Computed values

| Formula | Space group | System | Method | Remark | Result |
|---|---|---|---|---|---|
| cubic intermetallic CuZn | Pm-3m, No. 221 | under uniaxial tension along [100], all other stress components relaxed | DFT-PBEsol | so low a stress is rough, and there may be a later peak | true stress at 5% elongation 0.52 GPa; true stress at 7.5% elongation 0.14 GPa |
| cubic ruthenium monosilicide | Pm-3m, No. 221 | under uniaxial tension along [211], all other stress components relaxed | DFT (r2SCAN) | past the first instability in r2SCAN | true stress at 22.5% elongation 23.1 GPa; true stress at 25% elongation 22.8 GPa; true stress at 27.5% elongation 22.4 GPa |
| tetragonal titania | I4_1/amd, No. 141 | anatase-type lattice, tensile strain along [001] under uniaxial stress, other stresses relaxed | DFT-PBEsol | - | true stress at 15% elongation 14.2 GPa |
| orthorhombic zirconium disilicide | Cmcm, No. 63 | C49 structure with c < a < b, stretched along [100], all other stresses fully relaxed | DFT (r2SCAN) | past the first instability in r2SCAN | true stress at 10% elongation 16.5 GPa; true stress at 12.5% elongation 19.3 GPa; true stress at 15% elongation 21.5 GPa; true stress at 17.5% elongation 23.2 GPa; true stress at 20% elongation 24.4 GPa; true stress at 22.5% elongation 25.0 GPa |
| cubic cobalt monoaluminide | Pm-3m, No. 221 | pulled along [111] under a steady isostatic pressure of 4 GPa, otherwise free to deform, stress and strain zeroed after pressurization | DFT-PBEsol | - | true stress at 30% elongation 31.7 GPa; true stress at 32.5% elongation 31.1 GPa |
| Cu | Fm-3m | ordered alloy with Pt on 1 of 16 Cu sites, neutral Cu15Pt cell of symmetry Im-3m, in tension along [110], other stresses relaxed | DFT (r2SCAN) | - | true stress at 10% elongation 4.81 GPa |
| cubic ruthenium metal | Fm-3m, No. 225 | pulled along [100] under a steady isostatic pressure of 4 GPa, otherwise free to deform, stress and strain zeroed after pressurization | DFT-PBEsol | past the first instability in r2SCAN | true stress at 22.5% elongation 54.2 GPa; true stress at 25% elongation 54.2 GPa; true stress at 27.5% elongation 54.1 GPa; true stress at 30% elongation 53.8 GPa; true stress at 32.5% elongation 52.3 GPa |
| SiC | P63mc | 6H polytype, in tension along [10-10], other stresses relaxed | RPBE | - | true stress at 1% elongation 4.44 GPa; true stress at 2.5% elongation 10.9 GPa; true stress at 5% elongation 20.8 GPa; true stress at 7.5% elongation 29.5 GPa; true stress at 10% elongation 36.9 GPa; true stress at 12.5% elongation 42.6 GPa |
| titanium mononitride | Fm-3m, No. 225 | ordered alloy formed by replacing 1 out of every 8 N atoms with C, neutral Ti8N7C cell of symmetry Fm-3m, in tension along [100], other stresses relaxed | RPBE | - | true stress at 1% elongation 4.56 GPa; true stress at 2.5% elongation 10.4 GPa; true stress at 5% elongation 17.5 GPa; true stress at 7.5% elongation 22.3 GPa; true stress at 10% elongation 25.2 GPa; true stress at 12.5% elongation 26.2 GPa |
| indium(III) phosphide | F-43m, No. 216 | ordered alloy formed by replacing 1 out of every 8 P atoms with S, electrically neutral F-43m cell of In8P7S, tensile test along [111], fully relaxed apart from the imposed strain | RPBE | - | true stress at 12.5% elongation 6.69 GPa; true stress at 15% elongation 6.56 GPa |
| cubic boron monoarsenide | F-43m, No. 216 | pulled along [100] under a steady isostatic pressure of 8 GPa, otherwise free to deform, stress and strain zeroed after pressurization | DFT (r2SCAN) | - | true stress at 1% elongation 2.86 GPa; true stress at 2.5% elongation 7.18 GPa; true stress at 5% elongation 14.4 GPa; true stress at 7.5% elongation 21.5 GPa; true stress at 10% elongation 28.3 GPa; true stress at 12.5% elongation 34.9 GPa |
| cubic aluminium arsenide | F-43m, No. 216 | under uniaxial tension along [210], all other stress components relaxed | RPBE | - | true stress at 15% elongation 11.3 GPa; true stress at 17.5% elongation 12.5 GPa; true stress at 20% elongation 13.4 GPa; true stress at 22.5% elongation 14.0 GPa; true stress at 25% elongation 14.3 GPa; true stress at 26.4% elongation 14.3 GPa |
| cubic platinum dialuminide | Fm-3m, No. 225 | C1 structure, uniaxially strained normal to (111) with the lateral cell frozen | DFT-PBEsol | - | true stress at 18% elongation 21.3 GPa; true stress at 21% elongation 21.6 GPa; true stress at 22.5% elongation 21.2 GPa; true stress at 24% elongation 20.7 GPa |
| orthorhombic hafnium disilicide | Cmcm, No. 63 | C49 structure with c < a < b, stretched along [010], all other stresses fully relaxed | DFT-PBEsol | - | true stress at 1% elongation 1.57 GPa; true stress at 2.5% elongation 3.76 GPa; true stress at 5% elongation 7.18 GPa; true stress at 7.5% elongation 10.2 GPa; true stress at 10% elongation 12.8 GPa; true stress at 12.5% elongation 15.1 GPa |
| cubic trimolybdenum silicide | Pm-3n, No. 223 | Cr3Si-type, uniaxial tension along [100], other stress components relaxed | DFT (r2SCAN) | - | true stress at 15% elongation 35.4 GPa; true stress at 17.5% elongation 37.0 GPa |
| cubic cerium(IV) oxide | Fm-3m, No. 225 | fluorite lattice, pulled along [100], free to deform laterally and in shear | DFT-PBEsol | past the first instability in r2SCAN | true stress at 37.5% elongation 73.3 GPa; true stress at 40% elongation 74.7 GPa; true stress at 42.5% elongation 75.7 GPa; true stress at 45% elongation 76.2 GPa; true stress at 47.5% elongation 76.4 GPa; true stress at 50% elongation 76.2 GPa |
| Mo | Im-3m | ordered alloy with Ge on 1 of 16 Mo sites, neutral Mo15Ge cell of symmetry Pm-3m, in tension along [100], other stresses relaxed | DFT (r2SCAN) | - | true stress at 15% elongation 25.1 GPa; true stress at 17.5% elongation 21.6 GPa |
| hexagonal dipalladium silicide | P-62m, No. 189 | Fe2P-type, uniaxial tension along [0001], other stress components relaxed | DFT (r2SCAN) | past the first instability in r2SCAN | true stress at 42.5% elongation 23.7 GPa; true stress at 45% elongation 23.6 GPa; true stress at 47.5% elongation 23.3 GPa; true stress at 50% elongation 22.8 GPa |